Computed values

Within SevenNet-0 (machine-learned potential), BaBiSe2F (P4/nmm) (+1.5% uniaxial strain along [110]) is found to have a strain energy E_s of 1.115 meV/atom and a uniaxial stress (tension positive) of 0.846 GPa.
Within MACE-MPA-0 (machine-learned potential), orthorhombic Sr₄PdAu₃ intermetallic (No. 25) (uniaxially strained by +0.75% along [001]) is found to have a strain energy E_s of 0.213 meV/atom and a uniaxial stress (tension positive) of 0.304 GPa.
Within SG4, tetragonal lanthanum silver oxide LaAg₂O₄ (No. 88) (biaxially strained by +1.5% in the (001) plane) is found to have a strain energy E_s of 2.788 meV/atom and a half-trace of the in-plane stress tensor (compression negative) of 2.411 GPa.
V4Pd4AgAu3 (C2) (-0.5% biaxial strain in the (001) plane) was studied in MACE-MPA-0 (machine-learned potential), where its strain energy E_s equals 0.319 meV/atom and its half-trace of the in-plane stress tensor (compression negative) equals -0.679 GPa.